DFT-r2SCAN predicts that W_Al at the Σ5 (310)[001] STGB of CsCl-type NiAl (substitutional at the most compressed Al site, one solute per 0.78 nm²) (remark: not checked against measurements) has a segregation energy E_seg (zero: solute substituting in bulk NiAl, negative: bound) of -0.24 eV.